Calculated properties

Compound, Symmetry, Case, Functional, Remark, Result
monoclinic FeTlS2, C2/m, -, r²SCAN with spin–orbit coupling, -, iron orbital moment m_orb for S ∥ c 0.038 μ_B; m_orb(Fe) for M ∥ [1 0 0.82] 0.035 μ_B
B6P, R-3m, Ge on P's site, HSE06 hybrid DFT, -, (0/−1) acceptor level above the valence band 0.66 eV; (0/−1) acceptor level below the conduction band 2.55 eV
monoclinic Al2PtPd8, C2/m, -, r2SCAN meta-GGA, -, electric field gradient Vzz at Pt -10.0 ×10²¹ V/m²; EFG asymmetry (Pt) 0.10
tetragonal Pt2Rh9Co, P4/mmm, -, r²SCAN with spin–orbit coupling, -, orbital moment μL of Co with magnetisation parallel to [110] 0.072 μ_B; orbital moment μL of Pt with magnetisation parallel to [110] -0.012 μ_B
monoclinic Cr2Sc2O7, C2/m, -, r²SCAN with spin–orbit coupling, -, m_orb(Cr) for M ∥ [−0.17 1 −0.45] -0.029 μ_B; m_orb(Cr) for M ∥ [0.53 0.16 1] -0.027 μ_B
WPt8Zn2, C2/m, -, r2SCAN meta-GGA, -, EFG asymmetry (W) 0.24
orthorhombic CuSr2, Pnma, -, r²SCAN+rVV10, -, ρλ along the worst axis 63.5 ×10⁻¹⁶ Ω m²
Co2Pt, Immm, -, r²SCAN with spin–orbit coupling, -, platinum orbital moment m_orb for S ∥ c 0.103 μ_B; orbital moment μL of Pt for b-axis magnetisation 0.104 μ_B
tetragonal InZnYCa, P4mm, -, r2SCAN meta-GGA, -, Curie point 51 K
Cs2AgInCl6 double perovskite, Fm-3m, on the r2SCAN+rVV10 structure, G0W0 from HSE06, -, theoretical electronic band gap 3.71 eV
Ga5Yb3O12 garnet, -, at a temperature of 600 K, r2SCAN meta-GGA, -, lattice contribution to the thermal conductivity 3.6 W/m·K; κL (isotopically pure) 3.6 W/m·K; lattice thermal conductivity at a grain size of 100 nm 2.5 W/m·K; lattice thermal diffusivity αL 1.1 mm²/s; anharmonic phonon linewidth as a percentage of phonon frequency (weighted by heat capacity) 4.1
tetragonal Co2TaTi, P4/mmm, -, r²SCAN with spin–orbit coupling, -, titanium orbital moment m_orb for S ∥ c 0.001 μ_B; tantalum orbital moment m_orb for S ∥ c -0.060 μ_B; Ti orbital magnetic moment (spin quantization axis along a) -0.025 μ_B; Ta orbital magnetic moment (spin quantization axis along a) -0.076 μ_B
chalcopyrite magnesium germanium phosphide (001)/tetragonal AlInAs2(001) [zincblende (100)] interface, -, -, r²SCAN+rVV10 with dielectric-dependent hybrid r²SCAN band edges, not checked against measurements, conduction band offset Ec(film) − Ec(substrate) 0.14 eV
Ba2PtAu6Zn, C2/m, -, r2SCAN meta-GGA, -, electric field gradient Vzz at Pt -20.0 ×10²¹ V/m²; EFG asymmetry (Pt) 0.79
orthorhombic PuCuFrS3, Cmcm, -, r²SCAN+rVV10 shifted to the HSE06 gap, -, absorption coefficient at 589 nm from direct transitions 17 per μm
Nb2P4O15, P21, "W on Nb's site, site 2a at 0.22 0.98 0.9", r²SCAN with HSE06 band edges, further charges may be stable, ZPL position for hole capture by a center of charge 0 3.66 eV; Franck–Condon shift for hole capture at charge 0 0.96 eV; average phonon energy ⟨ħω⟩ for hole trapping at a defect of charge 0 114 meV; lower bound on the Huang–Rhys factor S for hole capture in charge state 0 8.4; classical energy barrier for hole capture by multiphonon emission at charge 0 1.91 eV; peak emission energy Eem for hole capture at charge 0 (if radiative) 2.70 eV
hexagonal GST124, -, -, HSE06 with spin–orbit coupling, -, Seebeck coefficient α at 900 K without doping 41 μV K⁻¹
hexagonal PbRbIO6, P6322, -, r2SCAN meta-GGA, -, per-axis rms displacement of Rb atoms from equilibrium at 298 K 0.138 Å; per-axis rms displacement of Pb atoms from equilibrium at 298 K 0.102 Å; per-axis rms displacement of I atoms from equilibrium at 298 K 0.093 Å; per-axis rms displacement of O atoms from equilibrium at 298 K 0.118 Å
KH3PO3F, P21/c, -, r2SCAN meta-GGA, -, K a-axis RMS displacement at 298 K 0.151 Å; u_rms(K) along b at 298 K 0.164 Å; √⟨u_c²⟩ of K at 298 K 0.167 Å; H a-axis RMS displacement at 298 K 0.195 Å; u_rms(H) along b at 298 K 0.216 Å; √⟨u_c²⟩ of H at 298 K 0.207 Å
rhombohedral lanthanum aluminate, R-3c, Ca(La)-Sr(La) associate, HSE06 hybrid DFT, the host may rearrange around Ca_La–Sr_La(0), association energy for (Ca(La)-Sr(La)) (q = 0) formed from Ca(La) (q = 0) + Sr(La) (q = 0) (energy cost of separating the pair) 0.62 eV
monoclinic Zn6Pt5Ir, P2/m, 193Ir Mössbauer spectroscopy, r2SCAN meta-GGA, -, Mössbauer quadrupole splitting of iridium 2.97 mm/s; electric field gradient Vzz at Ir 19.1 ×10²¹ V/m²; EFG asymmetry (Ir) 0.23
P63mc InN(0001)A on P-3m1 MgI2(0001), -, -, r²SCAN+rVV10 with HSE06 band edges, -, valence band offset Ev(film) − Ev(substrate) 1.88 eV; conduction band offset Ec(film) − Ec(substrate) -1.56 eV
MnTiS4, P2/m, -, r²SCAN with spin–orbit coupling, -, orbital moment μL of Mn for b-axis magnetisation 0.004 μ_B; m_orb(Mn) for M ∥ [1 0 0.12] 0.003 μ_B
tetragonal IrNiCa2N2, P42/mnm, 193Ir Mössbauer spectroscopy, r2SCAN meta-GGA, -, Mössbauer quadrupole splitting of iridium -8.88 mm/s; electric field gradient Vzz at Ir -57.6 ×10²¹ V/m²; EFG asymmetry (Ir) 0.02
I41md TaP(001) on R-3m Ba2PCl(10-14), -, -, r²SCAN+rVV10, this method failed a lab check: work of separation, work of separation 0.97 J m-2
hexagonal Pt3Pr7, P63mc, -, r2SCAN meta-GGA, -, electric field gradient Vzz at Pt 25.3 ×10²¹ V/m²; EFG asymmetry (Pt) 0.63
W2OsB2, Pnnm, -, r2SCAN meta-GGA, -, electric field gradient Vzz at Os 18.2 ×10²¹ V/m²; EFG asymmetry (Os) 0.58; unsigned quadrupole coupling constant (QCC) of Os 379 MHz; maximum osmium nuclear quadrupole resonance (NQR) frequency 200 MHz
monoclinic Ir2MnTe6, C2/m, -, r2SCAN meta-GGA, -, unsigned quadrupole coupling constant (QCC) of Ir 159 MHz; maximum iridium nuclear quadrupole resonance (NQR) frequency 91.5 MHz
rhombohedral Fe6CN, R-3, -, r²SCAN with spin–orbit coupling, -, iron orbital moment m_orb for S ∥ c 0.052 μ_B; carbon orbital moment m_orb for S ∥ c -0.002 μ_B; Fe orbital magnetic moment (spin quantization axis along a) 0.052 μ_B; C orbital magnetic moment (spin quantization axis along a) -0.002 μ_B
MnSnO4, I-4m2, -, r²SCAN+U, -, phonon entropy at 50 K 4.8 J/(mol K)
inverse spinel magnesium gallate, Imma, "point defect Cl(O), Wyckoff position 8i (0.24, 0.25, 0.0), at the chemical potential limit that most favours the defect", r²SCAN with HSE06 band edges, further charges may be stable, E_form (EF at midgap) 0.89 eV
LiTl3Mn2Cl8, P-3m1, -, r²SCAN with spin–orbit coupling, -, m_orb(Mn) for M ∥ [0.50 1 −0.78] 0.005 μ_B; Mn orbital magnetic moment (spin quantization axis along a) 0.006 μ_B